Computed values

[HSE06 + SOC] Y6Ge3S14 (space group P3), holes (remark: The holes are so heavy that they may hop rather than move in bands, which the calculation assumes): Seebeck coefficient at 600 K (doping 1e+18 per cm³) = 746 μV/K, Seebeck coefficient at 600 K (doping 1e+19 per cm³) = 548 μV/K, Seebeck coefficient at 600 K (doping 1e+20 per cm³) = 348 μV/K, Seebeck coefficient at 600 K (doping 1e+21 per cm³) = 133 μV/K
[r2SCAN + SOC] BaCl2·H2O (space group Pnma), electrons: Seebeck coefficient at 600 K (doping 1e+18 per cm³) = -519 μV/K, Seebeck coefficient at 600 K (doping 1e+19 per cm³) = -326 μV/K, Seebeck coefficient at 600 K (doping 1e+20 per cm³) = -162 μV/K, Seebeck coefficient at 600 K (doping 1e+21 per cm³) = -60 μV/K
[hybrid DFT (HSE06)] NdRh3C (space group Pm-3m), electrons: Seebeck coefficient at 600 K (doping 1e+18 per cm³) = -8 μV/K, Seebeck coefficient at 600 K (doping 1e+19 per cm³) = -8 μV/K, Seebeck coefficient at 600 K (doping 1e+20 per cm³) = -9 μV/K, Seebeck coefficient at 600 K (doping 1e+21 per cm³) = -11 μV/K
[HSE06 + SOC] Ag2HgGeSe3S (space group Cm, #8), hole carriers: Seebeck coefficient at 600 K (doping 1e+18 per cm³) = 620 μV/K, Seebeck coefficient at 600 K (doping 1e+19 per cm³) = 425 μV/K, Seebeck coefficient at 600 K (doping 1e+20 per cm³) = 249 μV/K, Seebeck coefficient at 600 K (doping 1e+21 per cm³) = 122 μV/K
[r2SCAN + SOC] La3AsS6 (space group Cmc2_1, #36), hole carriers: Seebeck coefficient at 600 K (doping 1e+18 per cm³) = 688 μV/K, Seebeck coefficient at 600 K (doping 1e+19 per cm³) = 489 μV/K, Seebeck coefficient at 600 K (doping 1e+20 per cm³) = 292 μV/K, Seebeck coefficient at 600 K (doping 1e+21 per cm³) = 101 μV/K
[HSE06 + SOC] OsSbSe (space group P2_1/c, #14), hole carriers: Seebeck coefficient at 600 K (doping 1e+18 per cm³) = 730 μV/K, Seebeck coefficient at 600 K (doping 1e+19 per cm³) = 531 μV/K, Seebeck coefficient at 600 K (doping 1e+20 per cm³) = 336 μV/K, Seebeck coefficient at 600 K (doping 1e+21 per cm³) = 152 μV/K
[r2SCAN + SOC] Ca4In2N (space group I4_1/amd, #141), electron carriers (remark: The undoped crystal's own electrons and holes change the coefficient by 10 μV/K or more up to 10²¹ per cm³ at 300 K, up to 10²¹ at 600 K and up to 10²¹ at 900 K, and the second set's often at heavier doping and lower temperature too. Those values, of which some even have their sign reversed, hang on the overlap, and on giving electrons and holes the same relaxation time. r2SCAN can close a real gap. HSE06 gives these bands no gap): Seebeck coefficient at 600 K (doping 1e+18 per cm³) = 22 μV/K, Seebeck coefficient at 600 K (doping 1e+19 per cm³) = 22 μV/K, Seebeck coefficient at 600 K (doping 1e+20 per cm³) = 22 μV/K, Seebeck coefficient at 600 K (doping 1e+21 per cm³) = 21 μV/K
[r2SCAN + SOC] Sr2CdAs2 (space group Cmc21), electrons: Seebeck coefficient at 600 K (doping 1e+18 per cm³) = -340 μV/K, Seebeck coefficient at 600 K (doping 1e+19 per cm³) = -161 μV/K, Seebeck coefficient at 600 K (doping 1e+20 per cm³) = -66 μV/K